Calculated properties

Compound & Space group & System & Method & Remark & Result \\
\hline
gas-phase ligand-exchange reaction SiH2I2 + Al(C2H5)3 → SiHI2CH2CH3 + AlH(C2H5)2 & - & - & ωB97M-V//ωB97X-D3(BJ) & - & Eckart tunneling factor at the highest transition state (100 °C) 1; Eckart tunneling factor at the highest transition state (200 °C) 1; Eckart tunneling factor at the highest transition state (300 °C) 1; Eckart tunneling factor at the highest transition state (400 °C) 1 \\
the product complex of the gas-phase silylation MoH2Cp2 + SiH4 → MoH2(SiH3)Cp + CpH & - & singlet & PBE0-D3(BJ)//ωB97X-D3(BJ) & not checked against measurements & enthalpy at 298 K relative to the separated reactants -12.8 kJ/mol \\
gas-phase protolysis Rh(CH2CHCHCH2)Cp + N2H4 → Rh(CH2CHCHCH2)(NH2NH) + CpH & - & - & r2SCAN-D4//ωB97X-D3(BJ) & the same calculation in ωB97M-V missed its lab check on activation energies; the saddle lies below the separated products & activation enthalpy at 298 K (from separated reactants, singlet path) 105.7 kJ/mol \\
thermal ALD of Ru on Ru(0001) from Ru(CH2CHCHCH2)(PhEt), then O3 & - & doses: 10 Pa for 2 s then 100 Pa for 10 s, with 5 s purges, PhEt: ethylbenzene & a mean-field microkinetic model on optB88-vdW//rev-vdW-DF2 (worse than guessing on published processes) & this model missed its lab check; the precursor already loosens a ligand as it lands; the model has no sink for the precursor's carbon, so any that stays limits growth; self-limited growth, with solid RuO2 favoured; may be a numerical spike & net Ru growth per cycle (300 °C) 2.4 atoms/nm² \\
free pair of neutral helium and tellurium atoms & - & lowest-lying state found, central collision (b = 0), energy in the centre-of-mass frame & scalar-relativistic PBE0 & not checked against measurements & distance of closest approach (at 1 eV) 2.044 Å; distance of closest approach (at 3 eV) 1.495 Å; distance of closest approach (at 10 eV) 1.178 Å; distance of closest approach (at 30 eV) 0.938 Å; distance of closest approach (at 100 eV) 0.684 Å; distance of closest approach (at 300 eV) 0.4651 Å \\
silicon-alloyed rutile TiO2 containing 1 Si in place of Ti per 8 formula units & - & (110) film, 0% biaxial strain, space group C2/m, ideal rutile axes with a ≤ b & GGA-PBEsol & the same calculation in PBEsol on the r2SCAN+rVV10 structure missed its lab check; for one orientation of the dopants & optical permittivity along a 6.61; optical permittivity along b 6.61; optical permittivity along c 7.98 \\
V_O in low-density a-InGaZnO4 (5.24 g/cm³) & - & N = 168 atoms, sample 2, E_F − E_CBM = 0, with respect to ½O2 & r2SCAN meta-GGA & a learned potential made the glass; not checked against measurements & formation energy at the most stable site (charge +2) 2.12 eV; formation energy at the most stable site (charge 0) 2.45 eV \\
amorphous SiO2 with 4.1 OH per nm² & - & hexanethiol adsorbed, 1.45 nm² cell, gas at 10 Pa & transition-state theory on optB88-vdW//r2SCAN+rVV10 & not checked against measurements; one patch of a glass that a learned potential made; the slab has a lower form & log10 of the equilibrium fractional coverage by the intact molecule, ignoring reactions (250 °C) -2.3 \\
Al-terminated Al3Ti(110) slab with adsorbed cyclo[CH2CH2CH2CH2CH2CH2] & - & - & RPBE//rev-vdW-DF2 & the same calculation in rev-vdW-DF2 missed its lab check & adsorption energy (negative if bound) 0.18 eV; formation energy (against CH4(g) and H2(g)) 4.90 eV \\
decomposition of surface-bound BH2F to surface-bound BHF and hydrogen adatom on Mo(111) & - & - & harmonic transition-state theory on r2SCAN+rVV10//rev-vdW-DF2 & the same calculation in rev-vdW-DF2 missed its lab check on barriers & log10 of the forward rate constant in s⁻¹ (200 °C) 11.7; log10 of the forward rate constant in s⁻¹ (300 °C) 12.0; log10 of the forward rate constant in s⁻¹ (400 °C) 12.2; log10 of the backward rate constant in s⁻¹ (300 °C, per site at unit coverages) 8.9; log10 of the reaction probability per collision from the gas (300 °C) 0.0 \\
Cu & Fm-3m, cubic & freestanding 0.89 nm (100) film, 5-monolayer film, J ∥ [001], 300 K & PBEsol on rescaled r2SCAN geometries & not checked against measurements & ballistic conductance per width (Fermi level shifted by -0.2 eV) 11.1 G₀/nm; ballistic conductance per width (Fermi level shifted by -0.1 eV) 11.3 G₀/nm; ballistic conductance per width (Fermi level shifted by +0.1 eV) 12.5 G₀/nm; ballistic conductance per width (Fermi level shifted by +0.2 eV) 13.0 G₀/nm \\
the gas-phase dissociative electron attachment e⁻ + c-C4H2F4 → C4HF4⁻ (SMILES FC1(F)[C]=CC1(F)F) + H & - & parent molecule: 3,3,4,4-tetrafluorocyclobutene & r2SCAN-D4//ωB97X-D3(BJ) & not checked against measurements & thermochemical threshold energy at 0 K 2.28 eV \\